{"formula": "tetragonal MgCd3Te4", "sg": "I-42m, #121", "xc": "HISS+SOC", "theoretical direct band gap [eV]": 1.971}
{"formula": "monoclinic Ba2PdPtH8", "sg": "C2/m, #12", "xc": "vdW-DF-cx", "average electron effective mass [m₀]": 0.33}
{"formula": "Pd3Cu5", "sg": "Cmmm", "xc": "r2SCAN+SOC", "remark": "doubtful", "density of states N(E) averaged over approximately EF ± 0.2 eV [states/eV per atom]": 0.394}
{"formula": "Hg2SeS", "sg": "P1", "xc": "MACE-MPA-0+D3(BJ) (machine-learned potential)", "Hill shear modulus [GPa]": 13.71, "VRH-averaged elastic modulus E [GPa]": 35.18, "highest Γ-point phonon frequency of the simulation cell [cm-1]": 311.1, "mixing enthalpy with respect to P3221 HgSe and P3221 HgS [meV per atom]": 2.173, "Voigt-Reuss-Hill Poisson ratio ν_VRH": 0.283, "vL (polycrystal) [km s⁻¹]": 2.313}
{"formula": "tetragonal PdZnAgCu", "sg": "P4mm, #99", "xc": "MS-PBEl", "theoretical energy band gap [eV]": 0.00}
{"formula": "orthorhombic CaCrOTe", "sg": "Pmn21, #31", "xc": "r2SCAN", "magnetic moment per atom [μB/atom]": 0.09}
{"formula": "tetragonal MgSc2Hf", "sg": "P4/mmm, #123", "xc": "MACE-MPA-0 (machine-learned potential)", "Hill shear modulus [GPa]": 34.94, "VRH-averaged elastic modulus E [GPa]": 86.65, "stiffness matrix element C11 [GPa]": 130.3, "stiffness matrix element C12 [GPa]": 10.16, "stiffness matrix element C13 [GPa]": 44.82, "stiffness matrix element C33 [GPa]": 58.08}
{"formula": "NaGdSe2", "sg": "R-3m", "case": "-2.4% biaxial strain in the (0001) plane", "xc": "PBEsol0", "maximum atom-resolved spin moment [Bohr magnetons]": 7.028, "ΔE vs. the undeformed cell [meV per atom]": 9.766, "average of the two in-plane principal stresses (tension taken as positive) [GPa]": -2.632}
{"formula": "tetragonal Zr2Ge", "sg": "P4/nmm, #129", "xc": "HSE06", "atomic volume [Å³/atom]": 20.0}
{"formula": "rhombohedral Al5N2P2As", "sg": "R3m, #160", "xc": "r2SCAN", "remark": "without LO-TO splitting", "highest optical phonon frequency at Γ [cm-1]": 725}
{"formula": "rhombohedral Cd2Hg3Te5", "sg": "R3m, #160", "case": "-3% equibiaxial strain in (0001)", "xc": "r2SCAN+D3(BJ)-ATM+SOC", "theoretical energy band gap [eV]": 0.00}
{"formula": "rhombohedral Nb2V3Fe", "sg": "R-3m, #166", "case": "+3% (0001) biaxial strain, out-of-plane dimension fixed", "xc": "r2SCAN", "lowest ω_opt(Γ) (< 0 if imaginary) [cm-1]": 119.8}